Relaxed structures from a DFT study of these cases:
- an N vacancy with added H near the interface of SiO2 on GaN(1-100)
- an N vacancy near the interface of SiO2 on GaN(1-100)

They can include metastable forms and reference structures, such as a clean host or a free molecule. Learned potentials proposed many of the starting structures, and made any amorphous part.

A periodic cell (Ga80H5N79O70Si35), relaxed in r2SCAN:
269
Lattice="12.7344 0 0 0 10.3688 0 -0.7418 0.9081 25.2844" pbc="T T T"
N 10.877 4.716 0.406
Ga 10.896 2.743 0.574
N 4.564 4.866 0.626
Ga 10.923 7.949 0.621
Ga 1.384 8.063 0.602
N 10.843 9.903 0.625
N 1.459 10.052 0.581
Ga 1.395 2.815 0.663
N 7.695 4.634 0.684
N 1.386 4.769 0.652
Ga 7.724 8.037 0.656
Ga 4.585 2.909 0.788
Ga 4.54 8.087 0.783
N 4.615 10.041 0.802
Ga 7.722 2.721 0.927
N 7.689 10.005 0.875
Ga 12.512 0.258 1.472
Ga 9.321 5.383 1.529
Ga 12.47 5.442 1.453
N 12.504 2.208 1.554
Ga 2.956 5.503 1.584
Ga 6.158 5.451 1.645
N 9.324 7.33 1.587
N 12.535 7.394 1.565
Ga 9.336 0.231 1.697
Ga 2.98 0.307 1.671
N 9.395 2.175 1.707
N 2.973 2.257 1.665
N 2.915 7.445 1.656
N 6.15 7.394 1.656
Ga 6.142 0.291 1.812
N 6.104 2.229 1.817
N 12.493 4.808 3.332
Ga 12.5 2.846 3.395
N 2.96 4.833 3.422
N 9.329 4.796 3.401
Ga 9.325 7.994 3.423
Ga 12.516 8.03 3.395
N 12.517 9.995 3.35
Ga 9.358 2.845 3.502
Ga 2.957 2.879 3.486
N 6.138 4.825 3.483
Ga 6.144 8.026 3.49
Ga 2.936 8.051 3.479
N 2.959 10.008 3.478
N 9.333 9.951 3.499
Ga 6.138 2.877 3.592
N 6.137 9.974 3.585
Ga 1.343 0.276 4.344
Ga 10.946 0.25 4.348
Ga 10.929 5.441 4.322
Ga 1.34 5.454 4.322
N 10.93 7.39 4.33
Ga 4.533 0.276 4.437
Ga 7.755 0.255 4.431
N 1.347 2.231 4.362
N 4.526 2.23 4.446
N 7.763 2.213 4.435
N 10.95 2.205 4.39
Ga 7.753 5.446 4.379
Ga 4.534 5.468 4.391
N 1.347 7.404 4.372
N 4.534 7.413 4.398
N 7.74 7.39 4.386
Ga 1.354 2.865 6.202
Ga 10.924 2.857 6.216
N 1.355 4.819 6.177
N 4.544 4.823 6.232
N 7.742 4.812 6.223
N 10.916 4.81 6.176
Ga 1.368 8.046 6.2
Ga 4.541 8.046 6.236
Ga 7.722 8.038 6.218
Ga 10.909 8.037 6.159
N 1.36 10.003 6.185
N 10.926 9.991 6.187
Ga 4.543 2.871 6.264
Ga 7.752 2.859 6.261
N 4.541 9.997 6.253
N 7.737 9.99 6.254
Ga 2.942 0.274 7.133
Ga 9.342 0.27 7.13
Ga 12.508 0.273 7.109
N 2.939 2.228 7.139
N 12.507 2.224 7.135
Ga 9.342 5.448 7.141
Ga 12.499 5.446 7.119
Ga 2.937 5.464 7.135
Ga 6.148 5.454 7.149
N 9.323 7.399 7.087
N 12.499 7.395 7.069
Ga 6.139 0.267 7.156
N 6.15 2.224 7.162
N 9.345 2.224 7.171
N 2.954 7.415 7.154
N 6.128 7.407 7.164
Ga 12.466 8.035 8.87
Ga 9.305 8.05 8.908
N -0.229 9.998 8.936
Ga -0.241 2.878 8.963
Ga 2.955 2.873 8.964
Ga 6.158 2.868 8.994
Ga 9.335 2.868 9.016
N -0.239 4.822 8.97
N 2.941 4.825 8.978
N 6.152 4.823 8.995
N 9.341 4.811 8.99
Ga 6.121 8.043 9.01
Ga 2.959 8.063 9.005
N 2.956 10.01 8.963
N 6.136 9.993 8.985
N 9.33 10.009 8.96
N 1.351 7.399 9.812
N 10.872 7.382 9.771
N 1.356 2.242 9.859
N 4.557 2.211 9.871
N 10.93 2.255 9.943
Ga 7.761 5.437 9.927
Ga 1.338 5.465 9.918
Ga 4.539 5.465 9.891
N 7.742 7.393 9.859
Ga 4.541 10.618 9.906
Ga 1.364 10.653 9.863
Ga 7.734 10.65 9.879
Ga 10.93 10.67 9.867
N 7.735 2.237 9.952
Ga 10.925 5.44 9.961
N 4.523 7.419 10.006
Ga 0.707 8.136 11.474
Ga 11.01 8.07 11.585
Ga 1.361 2.908 11.664
Ga 4.553 2.862 11.674
N 4.562 4.831 11.703
Ga 7.836 8.057 11.651
N 1.372 9.943 11.652
N 4.541 9.969 11.737
N 7.736 10.004 11.691
N 10.912 10.032 11.67
Ga 7.734 2.869 11.809
Ga 10.984 2.885 11.809
N 7.804 4.811 11.788
N 10.97 4.844 11.844
N 1.33 4.914 11.782
Ga 4.641 8.048 11.877
N 2.948 2.215 12.522
N -0.141 2.067 12.625
N 6.311 7.355 12.649
N 9.447 7.456 12.607
Ga 9.339 10.634 12.595
N 6.108 2.167 12.723
N 9.351 2.198 12.66
Ga 2.981 5.399 12.703
Ga 6.177 5.396 12.661
Ga -0.216 10.442 12.679
Ga 2.922 10.579 12.673
Ga 6.144 10.573 12.675
Ga 9.382 5.465 12.801
Ga -0.222 5.496 13.044
N 3.371 7.291 13.383
H 2.504 7.838 13.37
H 9.357 2.485 13.642
O -0.038 9.001 13.919
H 2.821 10.157 14.136
Si 2.911 2.827 14.177
O 2.848 4.415 14.194
O 5.961 4.437 14.191
Si 9.393 8.196 14.232
O 6.16 9.565 14.206
O 9.416 9.793 14.187
Si 0.069 2.609 14.274
Si 5.78 2.857 14.332
O -0.272 4.154 14.331
Si 6.512 8.006 14.289
Si 12.241 7.557 14.528
O 9.293 5.06 14.586
O 1.56 2.208 14.815
O 4.305 2.334 14.817
O 7.987 7.684 14.864
O 10.672 7.613 15.004
O 11.797 1.629 15.087
O 5.494 7.07 15.132
Si 3.913 7.371 15.13
O 6.724 2.206 15.435
O 3.833 8.854 15.804
O 0.241 7.145 15.902
Si 9.319 4.633 16.137
O 3.109 6.336 16.055
O 10.211 3.287 16.257
Si 11.297 2.157 16.531
O 7.87 4.154 16.683
Si 7.232 2.695 16.889
O 8.159 1.437 17.235
O -0.182 2.802 17.311
O 9.823 5.686 17.264
O 10.712 0.911 17.368
Si 3.981 9.163 17.401
Si 0.194 7.487 17.484
O 0.499 9.077 17.564
Si 2.926 6.384 17.681
O 2.86 10.293 17.697
O 6.18 2.871 18.093
O 1.373 6.546 18.094
O 3.716 7.728 18.129
O 5.369 9.643 18.09
Si 9.339 1.038 18.216
O 11.571 7.224 18.298
O 3.567 5.081 18.377
Si 1.47 9.981 18.473
Si 10.188 6.456 18.636
Si 0.389 2.516 18.792
O 0.762 0.96 18.942
O 9.012 10.015 18.888
O 1.669 3.432 18.988
O 8.99 7.464 19.062
O 9.502 2.262 19.269
Si 3.1 3.94 19.442
O 4.12 2.701 19.54
Si 5.72 2.487 19.588
O 1.847 9.071 19.729
Si 5.691 9.792 19.699
O 12.026 2.911 19.896
Si 8.594 8.812 19.855
O 6.089 0.966 19.962
O 10.434 5.543 19.97
O 6.983 8.884 20.111
Si 10.614 2.367 20.447
O 4.36 9.462 20.589
O 6.405 3.391 20.753
O 10.847 0.855 20.938
O 3.021 4.572 20.922
O 3.216 7.154 20.884
Si 2.924 8.729 20.863
O 8.134 5.328 21.158
O 5.397 5.757 21.207
O 9.474 8.973 21.225
Si 9.73 5.035 21.343
O 10.037 3.446 21.499
Si 6.655 4.777 21.539
Si 3.801 5.827 21.546
O 12.087 8.964 21.775
Si 10.723 9.859 21.795
O 2.092 9.109 22.186
O 10.323 5.722 22.72
Si 0.601 9.276 22.797
O 3.437 5.803 23.132
O 0.324 10.868 23.097
O 6.668 4.692 23.163
O 10.529 10.409 23.3
O 2.63 0.926 23.818
O 8.212 11.063 23.794
O 8.252 6.621 23.928
O 5.426 11.11 23.859
Si 9.858 6.466 24.093
O 5.61 6.841 24.105
Si 1.092 1.305 24.24
Si 6.878 5.874 24.238
O 0.54 8.423 24.163
Si 9.748 1.042 24.261
O 10.102 2.606 24.344
O 0.772 2.867 24.344
O 10.432 7.926 24.342
Si 4.022 6.649 24.364
H 7.02 8.757 24.431
Si 6.863 1.196 24.518
Si 4.029 1.336 24.479
O 4.079 2.932 24.527
O 3.467 8.133 24.502
O 6.969 2.767 24.645
H 0.678 6.024 24.973

A periodic cell (Ga80H5N79O70Si35, charge +4), relaxed in HSE06:
269
Lattice="12.7344 0 0 0 10.3688 0 -0.7418 0.9081 25.2844" pbc="T T T"
N 10.876 4.695 0.48
Ga 10.888 2.719 0.606
Ga 1.389 2.78 0.645
N 4.567 4.816 0.603
Ga 10.923 7.927 0.638
Ga 1.386 8.03 0.601
N 10.838 9.883 0.632
N 1.448 10.015 0.581
N 7.709 4.61 0.711
N 1.378 4.735 0.652
Ga 7.73 8.001 0.679
Ga 4.582 2.86 0.766
Ga 4.538 8.037 0.757
N 4.608 9.993 0.801
Ga 7.718 2.685 0.917
N 7.685 9.963 0.891
Ga 12.51 0.231 1.467
Ga 12.48 5.42 1.471
N 12.503 2.179 1.56
Ga 6.151 5.418 1.629
Ga 9.32 5.363 1.564
Ga 2.959 5.467 1.553
N 9.336 7.307 1.622
N 12.539 7.372 1.58
Ga 9.328 0.203 1.7
Ga 2.975 0.271 1.655
N 9.383 2.147 1.723
N 2.966 2.222 1.653
N 2.917 7.407 1.652
N 6.144 7.357 1.66
Ga 6.132 0.256 1.801
N 6.099 2.195 1.809
Ga 12.5 2.824 3.386
N 2.959 4.809 3.411
N 9.331 4.775 3.433
N 12.495 4.787 3.351
Ga 9.337 7.978 3.441
Ga 12.518 8.013 3.399
N 12.512 9.975 3.362
Ga 9.353 2.823 3.501
Ga 2.954 2.854 3.459
N 6.139 4.8 3.48
Ga 2.934 8.025 3.465
Ga 6.144 8.001 3.481
N 9.336 9.932 3.516
N 2.952 9.982 3.478
Ga 6.133 2.852 3.57
N 6.135 9.949 3.589
Ga 10.948 0.234 4.342
Ga 1.341 0.258 4.327
Ga 1.346 5.437 4.298
Ga 10.934 5.43 4.316
Ga 7.751 0.236 4.415
Ga 4.527 0.254 4.412
N 1.346 2.212 4.361
N 4.521 2.207 4.435
N 7.755 2.193 4.437
N 10.949 2.189 4.398
Ga 4.533 5.449 4.355
Ga 7.747 5.43 4.361
N 1.345 7.387 4.393
N 4.531 7.392 4.402
N 7.746 7.373 4.404
N 10.944 7.378 4.378
Ga 1.352 2.857 6.172
Ga 4.539 2.861 6.226
Ga 7.744 2.852 6.233
Ga 10.926 2.852 6.197
N 1.354 4.811 6.177
N 4.545 4.812 6.217
N 7.741 4.805 6.227
N 10.922 4.807 6.193
Ga 1.358 8.04 6.201
Ga 4.539 8.038 6.214
Ga 7.739 8.032 6.214
Ga 10.935 8.033 6.192
N 1.352 9.994 6.198
N 10.931 9.986 6.215
N 4.535 9.986 6.253
N 7.74 9.981 6.263
Ga 2.939 0.271 7.098
Ga 6.133 0.265 7.118
Ga 9.339 0.268 7.104
Ga 12.512 0.269 7.099
N 2.936 2.222 7.128
N 12.506 2.221 7.141
Ga 2.945 5.46 7.08
Ga 6.139 5.457 7.101
Ga 9.338 5.453 7.094
Ga 12.509 5.46 7.082
N 9.346 7.402 7.145
N 6.144 2.221 7.153
N 9.34 2.221 7.17
N 2.943 7.409 7.164
N 6.136 7.404 7.159
N 12.517 7.409 7.186
Ga -0.234 2.883 8.928
Ga 2.959 2.878 8.915
Ga 6.142 2.879 8.949
N 2.951 4.831 8.947
Ga 9.338 8.066 8.938
Ga 9.312 2.878 8.969
N -0.228 4.839 8.972
N 6.139 4.832 8.979
N 9.335 4.83 8.986
Ga -0.202 8.065 8.998
Ga 2.96 8.066 8.972
Ga 6.126 8.061 8.964
N -0.228 10.015 8.984
N 2.952 10.011 8.962
N 6.127 10.007 8.974
N 9.32 10.018 8.981
N 1.353 2.225 9.848
Ga 1.379 5.52 9.811
Ga 4.537 5.485 9.843
Ga 7.727 5.469 9.84
Ga 10.923 5.493 9.827
Ga 1.386 10.638 9.832
Ga 7.706 10.68 9.837
Ga 10.904 10.669 9.816
N 4.55 2.237 9.864
N 7.721 2.266 9.944
N 10.918 2.255 9.928
N 7.758 7.416 9.879
N 10.918 7.434 9.95
Ga 4.536 10.649 9.862
N 4.527 7.433 9.953
N 1.4 7.46 10.01
Ga 4.555 2.894 11.644
Ga 1.414 2.962 11.574
Ga 7.723 8.129 11.633
Ga 10.87 2.924 11.712
N 1.373 4.903 11.655
N 4.54 4.852 11.69
Ga 10.943 8.1 11.745
N 4.499 10.027 11.705
N 10.924 10.031 11.742
N 7.695 10.054 11.673
Ga 7.678 2.885 11.775
N 7.753 4.846 11.762
N 10.895 4.871 11.803
Ga 4.539 8.092 11.774
N 1.369 9.994 11.752
Ga 1.443 8.06 11.879
Ga -0.209 10.77 12.315
N 2.937 2.296 12.519
Ga -0.196 5.473 12.535
Ga 9.297 5.63 12.466
N 9.314 2.233 12.631
N -0.197 2.289 12.6
Ga 2.981 5.482 12.617
Ga 6.114 5.463 12.628
O -0.218 7.352 12.576
N 6.201 7.409 12.574
Ga 9.272 10.672 12.573
N 6.083 2.218 12.747
Ga 6.091 10.618 12.653
Ga 2.968 10.677 12.708
N 9.354 7.518 12.759
N 3.011 7.429 13.05
H 9.335 2.477 13.619
Si 2.879 2.909 14.146
O 2.628 4.503 14.135
Si 0.051 2.753 14.245
O 0.087 4.454 14.243
O 6.072 4.515 14.178
Si 6.216 8.027 14.216
O 5.989 9.603 14.168
O 9.154 9.887 14.185
H 2.835 10.366 14.196
Si 5.787 2.956 14.343
Si 9.052 8.317 14.344
H 1.065 4.669 14.448
O 1.499 2.298 14.778
O 4.275 2.548 14.822
O 5.062 7.09 14.856
Si 3.498 7.543 14.853
O 7.662 7.671 14.86
O 11.592 2.108 15.094
O 10.19 5.321 15.249
O 6.674 2.303 15.491
O 10.149 7.957 15.47
O 3.624 8.958 15.651
O 2.644 6.532 15.794
Si 10.744 6.639 16.067
O -0.461 6.841 16.36
O 8.153 4.099 16.557
Si 9.645 4.537 16.611
Si 11.498 2.102 16.734
Si 7.337 2.702 16.895
O 8.291 1.449 17.126
O 10.658 3.443 17.084
O 10.761 0.824 17.338
O 0.237 2.314 17.282
Si 3.919 9.129 17.267
Si 2.805 6.366 17.44
O 9.994 5.966 17.496
O 0.489 9.029 17.559
O 2.815 10.237 17.684
Si 0.115 7.482 17.775
O 3.709 7.628 17.861
O 3.429 4.984 17.966
O 5.315 9.577 17.956
O 1.328 6.495 18.099
Si 9.365 0.934 18.195
O 6.479 3.088 18.168
Si 1.508 9.855 18.545
O 11.603 7.414 18.807
O 8.977 9.875 18.754
Si 0.569 2.314 18.889
O 1.751 3.326 19.09
Si 10.268 6.601 19.14
O 0.895 0.783 19.244
O 9.492 2.086 19.317
Si 3.17 4.019 19.272
O 4.273 2.864 19.382
O 8.931 7.412 19.369
Si 5.835 2.56 19.569
O 1.911 8.777 19.644
Si 5.619 9.849 19.563
O 6.132 0.997 19.693
O 12.007 2.822 19.679
Si 8.496 8.883 19.938
O 6.887 8.946 20.068
O 10.537 5.46 20.19
Si 10.691 2.241 20.416
O 4.263 9.695 20.443
O 3.116 4.828 20.647
O 11.023 0.752 20.866
O 6.473 3.259 20.87
Si 2.981 8.764 20.861
O 3.62 7.323 20.995
O 5.561 5.664 21.179
O 8.252 5.116 21.265
O 9.389 9.124 21.26
O 10.2 3.283 21.532
Si 9.82 4.851 21.547
Si 3.982 5.869 21.507
Si 6.741 4.657 21.634
O 12.038 8.877 21.827
Si 10.74 9.856 21.831
O 2.047 9.12 22.102
Si 0.588 9.23 22.803
O 10.393 5.561 22.886
O 3.543 5.727 23.064
O 0.313 10.816 23.096
O 6.689 4.649 23.242
O 10.535 10.47 23.289
O 2.617 0.87 23.821
O 8.204 11.016 23.811
O 8.288 6.572 23.935
O 5.418 11.046 23.869
O 5.635 6.819 24.119
Si 1.083 1.259 24.236
Si 9.88 6.418 24.181
O 0.581 8.379 24.161
Si 9.721 1.042 24.283
O 0.756 2.817 24.336
Si 6.903 5.863 24.278
Si 4.043 6.59 24.336
O 10.046 2.607 24.371
O 10.446 7.888 24.368
Si 6.849 1.137 24.529
Si 4.02 1.282 24.474
O 4.067 2.873 24.516
O 3.459 8.058 24.485
H 7.065 8.704 24.452
O 6.95 2.705 24.657
H 0.657 5.994 24.976

A periodic cell (Ga80H5N79O70Si35, charge +2), relaxed in HSE06:
269
Lattice="12.7344 0 0 0 10.3688 0 -0.7418 0.9081 25.2844" pbc="T T T"
N 10.868 4.72 0.541
Ga 10.892 2.745 0.633
N 4.567 4.844 0.612
Ga 1.388 8.056 0.613
N 1.456 10.042 0.596
Ga 1.393 2.806 0.66
N 7.705 4.634 0.73
N 1.376 4.762 0.668
Ga 10.927 7.95 0.654
Ga 7.736 8.029 0.689
N 10.845 9.905 0.655
Ga 4.586 2.89 0.78
Ga 4.542 8.062 0.767
N 4.614 10.02 0.814
Ga 7.724 2.713 0.936
N 7.692 9.992 0.907
Ga 12.517 0.256 1.486
Ga 12.482 5.449 1.499
N 12.512 2.205 1.578
Ga 6.151 5.446 1.64
Ga 9.313 5.391 1.595
Ga 2.962 5.495 1.566
N 9.336 7.336 1.637
N 12.544 7.4 1.598
Ga 9.335 0.229 1.719
Ga 2.982 0.3 1.669
N 9.386 2.172 1.743
N 2.973 2.25 1.666
N 2.921 7.435 1.663
N 6.148 7.387 1.668
Ga 6.138 0.284 1.816
N 6.102 2.222 1.822
Ga 12.511 2.853 3.406
N 2.968 4.839 3.421
N 12.505 4.815 3.372
Ga 12.527 8.043 3.416
N 12.523 10.005 3.376
Ga 2.963 2.883 3.475
Ga 9.362 2.851 3.522
N 6.146 4.83 3.488
N 9.337 4.803 3.454
Ga 6.154 8.031 3.492
Ga 9.345 8.007 3.458
Ga 2.943 8.054 3.477
N 2.963 10.012 3.488
N 9.346 9.961 3.531
Ga 6.143 2.882 3.585
N 6.146 9.978 3.599
Ga 1.352 0.287 4.345
Ga 1.357 5.466 4.319
Ga 10.943 5.458 4.339
Ga 4.539 0.285 4.427
Ga 7.761 0.265 4.432
Ga 10.959 0.263 4.362
N 1.358 2.24 4.372
N 4.532 2.237 4.444
N 7.763 2.222 4.447
N 10.959 2.218 4.41
Ga 4.542 5.478 4.372
Ga 7.753 5.46 4.381
N 1.356 7.417 4.399
N 4.543 7.422 4.405
N 7.753 7.403 4.412
N 10.952 7.407 4.387
Ga 1.367 2.886 6.191
Ga 4.555 2.891 6.242
Ga 10.94 2.881 6.216
N 1.37 4.84 6.185
N 4.562 4.842 6.223
N 7.755 4.834 6.233
N 10.937 4.836 6.203
Ga 1.373 8.068 6.214
Ga 4.559 8.067 6.223
Ga 7.752 8.061 6.228
Ga 10.949 8.061 6.208
N 1.367 10.024 6.204
N 10.946 10.014 6.222
Ga 7.759 2.881 6.25
N 4.552 10.016 6.257
N 7.755 10.011 6.27
Ga -0.207 0.296 7.119
Ga 2.956 0.302 7.113
Ga 6.149 0.294 7.136
Ga 9.355 0.297 7.124
N 12.521 2.249 7.146
N 2.953 2.252 7.131
Ga -0.21 5.487 7.105
Ga 2.96 5.487 7.099
Ga 6.158 5.485 7.119
Ga 9.351 5.48 7.117
N 9.357 7.431 7.145
N 6.16 2.25 7.159
N 9.354 2.25 7.176
N -0.202 7.438 7.182
N 2.965 7.437 7.153
N 6.152 7.434 7.164
Ga -0.216 2.91 8.947
Ga 2.978 2.907 8.931
N 2.97 4.86 8.95
Ga 9.356 8.09 8.95
Ga 6.164 2.906 8.966
Ga 9.335 2.906 8.989
N -0.21 4.866 8.971
N 6.167 4.859 8.977
N 9.352 4.857 8.986
Ga -0.179 8.088 9.008
Ga 2.99 8.092 8.968
Ga 6.149 8.086 8.983
N -0.208 10.041 8.986
N 2.974 10.039 8.958
N 6.149 10.034 8.978
N 9.34 10.045 8.985
N 1.378 2.255 9.842
Ga 1.392 5.54 9.845
Ga 4.563 5.512 9.85
Ga 1.408 10.669 9.844
Ga 10.925 10.692 9.84
N 4.571 2.261 9.862
N 10.935 2.278 9.928
Ga 7.751 5.49 9.869
Ga 10.944 5.516 9.859
N 7.775 7.44 9.884
N 10.931 7.464 9.925
Ga 4.556 10.674 9.876
Ga 7.728 10.703 9.856
N 7.742 2.291 9.951
N 1.442 7.483 9.967
N 4.553 7.462 9.951
Ga 1.426 2.982 11.593
Ga 4.572 2.922 11.653
Ga 10.917 2.959 11.731
N 1.386 4.922 11.67
N 4.575 4.878 11.667
Ga 7.755 8.139 11.657
Ga 10.973 8.108 11.737
N 1.4 10.019 11.732
N 4.519 10.044 11.704
N 10.946 10.043 11.745
N 7.72 10.07 11.676
Ga 7.705 2.908 11.798
N 7.778 4.867 11.777
N 10.915 4.907 11.763
Ga 1.496 8.087 11.841
Ga 4.562 8.107 11.793
Ga -0.181 10.784 12.33
O -0.141 7.379 12.406
N 2.963 2.315 12.511
Ga 9.336 5.639 12.504
N -0.162 2.283 12.563
N 9.347 2.256 12.633
Ga 2.997 5.495 12.615
N 6.223 7.416 12.581
Ga 9.301 10.694 12.588
N 6.106 2.225 12.735
Ga -0.176 5.45 12.665
Ga 6.128 5.464 12.655
Ga 6.112 10.632 12.655
Ga 2.985 10.713 12.715
N 9.366 7.545 12.755
N 3.041 7.453 13.035
H 9.374 2.504 13.622
H 11.61 6.627 13.993
Si 2.913 2.966 14.148
O 2.892 4.55 14.128
Si 0.044 2.827 14.231
O -0.196 4.404 14.184
O 6.083 4.485 14.184
Si 6.231 8.039 14.226
O 5.979 9.61 14.161
O 9.125 9.921 14.195
H 2.824 10.353 14.186
Si 5.79 2.925 14.354
Si 9.081 8.347 14.377
O 1.519 2.39 14.744
O 4.289 2.466 14.807
O 5.074 7.096 14.858
Si 3.504 7.54 14.857
O 7.677 7.706 14.87
O 11.69 1.932 15.036
O 10.019 5.367 15.298
Si 11.073 6.61 15.331
O 10.22 7.97 15.433
O 6.672 2.232 15.481
O 3.635 8.958 15.656
O 2.622 6.561 15.8
O 12.231 6.675 16.394
O 8.146 4.029 16.496
Si 11.491 2.075 16.652
Si 9.61 4.598 16.697
Si 7.365 2.664 16.868
O 10.62 3.39 16.894
O 8.271 1.376 17.136
O 10.776 0.807 17.329
O 0.208 2.343 17.265
Si 3.863 9.127 17.279
Si 2.73 6.378 17.445
O 0.395 8.952 17.558
O 2.718 10.203 17.666
Si -0.02 7.398 17.77
O 9.762 5.641 17.879
O 3.653 7.631 17.882
O 3.366 4.997 17.981
O 5.247 9.602 17.983
O 6.495 3.041 18.149
O 1.269 6.495 18.124
Si 9.385 0.907 18.181
Si 1.401 9.81 18.516
O 11.504 7.357 18.814
O 9.009 9.859 18.788
Si 0.525 2.305 18.859
O 1.748 3.261 19.127
O 0.79 0.754 19.195
Si 10.184 6.503 19.177
O 9.495 2.074 19.3
Si 3.14 4.011 19.268
O 4.277 2.887 19.352
Si 5.834 2.573 19.549
O 8.899 7.396 19.511
Si 5.591 9.861 19.581
O 6.085 1.01 19.748
O 11.995 2.848 19.687
O 1.849 8.793 19.66
Si 8.492 8.883 19.968
O 6.872 8.977 20.075
Si 10.677 2.259 20.404
O 10.604 5.574 20.409
O 4.237 9.679 20.468
O 3.12 4.793 20.669
Si 2.936 8.764 20.848
O 11.026 0.784 20.898
O 6.455 3.3 20.855
O 3.547 7.307 20.981
O 5.554 5.704 21.196
O 8.256 5.12 21.341
O 9.339 9.198 21.319
O 10.169 3.273 21.543
Si 3.964 5.872 21.499
Si 6.731 4.681 21.641
Si 9.831 4.852 21.621
Si 10.718 9.887 21.844
O 12.014 8.902 21.854
O 2.031 9.123 22.117
Si 0.572 9.249 22.809
O 10.379 5.47 23.025
O 3.548 5.751 23.072
O 0.321 10.839 23.113
O 6.645 4.677 23.258
O 10.55 10.488 23.323
O 2.626 0.894 23.835
O 8.214 11.046 23.832
O 5.428 11.076 23.887
O 8.283 6.594 23.974
O 5.636 6.859 24.15
Si 1.09 1.281 24.247
Si 9.873 6.417 24.236
O 0.571 8.405 24.178
Si 9.735 1.066 24.302
Si 6.894 5.883 24.291
Si 4.043 6.617 24.34
O 10.056 2.63 24.403
O 0.769 2.84 24.354
O 10.448 7.887 24.4
Si 6.86 1.168 24.546
Si 4.027 1.309 24.488
O 4.074 2.9 24.531
O 3.455 8.084 24.497
H 7.072 8.744 24.462
O 6.962 2.736 24.674
H 0.649 6.024 24.993
